DFT results

Task: estimate the PBE result for monoclinic Ta2LuYO8 (space group P2).
Answer: CBM effective mass 2.17 m_e

Q: What does PBE give for rhombohedral NbTaLiNaO6 (space group R3)?
A: The CBM effective mass is 1.45 m_e.

Task: estimate the PBE+D3(BJ) result for KNaBaSnO4 (space group P-1).
Answer: CBM effective mass 0.34 m_e

Q: What does r²SCAN give for tetragonal AgInNa2H4O4 (space group I-42m)?
A: The CBM effective mass is 0.65 m_e.